First-principles data

crystal & symmetry & system & method & result & observed \\
\hline
Ni2In-type SrF$_2$ & P6$_3$/mmc & at 12 GPa & mBJ & onset of strong absorption (10 per μm) 9.631 eV; reflectance at 589 nm 4.188 %; refractive index at 589 nm 1.515; extinction coefficient at 589 nm 0.000; refractive index at 193 nm 1.596; extinction coefficient at 193 nm 0.000 & SrF2 (Fm-3m) at ambient pressure: refractive index = 1.459 (at 300 nm) \\
Sn4S6TeSe & Pm & - & HSE06+D3(BJ) & calculated band gap 0.00 eV & - \\
Nb2Ir5Mn & Amm2 & - & PET-OMat-S (machine-learned potential) & lowest optical phonon at the zone centre (negative if imaginary) 90.37 cm⁻¹ & - \\
tetragonal Pb$_3$Zn$_2$S$_5$ & I4/mmm & - & HSE06 & calculated band gap 1.19 eV & - \\